Computed values

## ZrC (Fm-3m), F trapped at a vacancy of Zr, F next to 5 Zr and 2 C, host C displaced off the lattice sites, including the vacancy's formation, F taken from HF with release of H2, removed Zr referred to the pure element
r²SCAN+rVV10 on rescaled r²SCAN geometries results
remark: not checked against measurements
solution energy (without zero-point energy): 5.58 eV
solution energy (with zero-point energy from r2SCAN): 5.52 eV

## Ir interstitial in a-Zn2SiO4, charge state +1, EF at midgap, averaged over the lowest-energy site of each cell
DD-PBE0 on r²SCAN geometries results
remark: not checked against measurements; a learned potential made the glass
solution energy (against a free Ir atom): -4.70 eV

## Mo2C (Pbcn), Ga on Mo's site
PBEsol on r²SCAN geometries results
remark: not checked against measurements
solution energy (against bulk Ga and bulk Mo): 1.80 eV

## amorphous SnO2 network, one H2O molecule, most favorable site in one cell, center to nearest glass atom 1.72 Å before insertion, shortest contact after insertion 1.38 Å for H–O
r²SCAN+rVV10 results
remark: not checked against measurements; a learned potential made the glass; bonds of the glass change; for the intact gas, which may also react with the glass
solution energy (from the free gas, negative if bound): -0.74 eV
zero-point correction to the solution energy: 0.10 eV

## Ta5N6 (P63/mcm), substitutional cadmium impurity at the nitrogen site
PBEsol on r²SCAN geometries results
remark: not checked against measurements
solution energy (against bulk Cd and N2): 5.58 eV

## Ti5Si3 (P63/mcm), substitutional cadmium impurity at the titanium site, most favorable crystallographically distinct site, rich conditions limited only by the pure elements or spontaneous vacancies, no other intermetallics or compounds included
RPBE on r²SCAN geometries results
remark: not checked against measurements
solution energy (Ti-rich, Cd from bulk Cd): 1.92 eV
solution energy (Si-rich, Cd from bulk Cd): 0.72 eV

## NiAl (Pm-3m), substitutional iridium impurity at the nickel site, chemical potentials bounded by the elemental phases or spontaneous vacancy formation, competing compounds not considered
RPBE on r²SCAN geometries results
remark: not checked against measurements
solution energy (Ni-rich, Ir from bulk Ir): -0.42 eV
solution energy (Al-rich, Ir from bulk Ir): -1.46 eV

## Ta4N5 (I4/m), bound B–vacancy pair, with the vacancy on the Ta site,, B with 3 N neighbors, incl. vacancy formation, μ_B from α-B, μ_Ta from elemental Ta
RPBE on rescaled r²SCAN geometries results
remark: not checked against measurements
solution energy (without zero-point energy): 2.69 eV

## IrAl (Pm-3m), substitutional vanadium impurity at the iridium site
RPBE on r²SCAN geometries results
remark: not checked against measurements
solution energy (against bulk V and bulk Ir): 1.17 eV

## NbAl3 (I4/mmm), interstitial nitrogen, most favorable position, N surrounded by 5 Al and 1 Nb atoms, with respect to N in gaseous N2
PBEsol on rescaled r²SCAN geometries results
remark: not checked against measurements
solution energy (without zero-point energy): 0.49 eV
solution energy (with zero-point energy from r2SCAN): 0.51 eV

## Mo3Si (Pm-3n), P trapped at a vacancy of Si, P next to 12 Mo, including the vacancy's formation, P taken from P2 gas, removed Si referred to the pure element
RPBE on rescaled r²SCAN geometries results
remark: not checked against measurements
solution energy (without zero-point energy): -0.04 eV
solution energy (with zero-point energy from r2SCAN): -0.02 eV

## Au interstitial in a-Al2O3, charge state +2, EF at midgap, averaged over the lowest-energy site of each cell
DFT-r2SCAN results
remark: not checked against measurements; a learned potential made the glass
solution energy (against bulk Au): 4.68 eV
solution energy (against a free Au atom): 1.25 eV

## Ca dissolved interstitially in a-Si:H with 10% H, charge state +2, EF at midgap, averaged over the lowest-energy site of each cell
HSE06 on r²SCAN geometries results
remark: not checked against measurements; a learned potential made the glass; the glass settled further in some cells
solution energy (against a free Ca atom): -2.98 eV

## WN (Pm-3m), substitutional beryllium impurity at the nitrogen site, chemical potentials bounded by the elemental phases or spontaneous vacancy formation, competing compounds not considered
PBEsol on r²SCAN geometries results
remark: not checked against measurements
solution energy (W-rich, Be from bulk Be): 0.90 eV
solution energy (N-rich, Be from bulk Be): 1.99 eV

## Ni2Al3 (P-3m1), substitutional sodium impurity at the nickel site, chemical potentials bounded by the elemental phases or spontaneous vacancy formation, competing compounds not considered
optB86b-vdW on r²SCAN geometries results
remark: not checked against measurements
solution energy (Ni-rich, Na from bulk Na): 3.98 eV
solution energy (Al-rich, Na from bulk Na): 2.44 eV

## ScAl (Pm-3m), substitutional beryllium impurity at the aluminum site
DFT-r2SCAN results
remark: not checked against measurements
solution energy (against bulk Be and bulk Al): 0.75 eV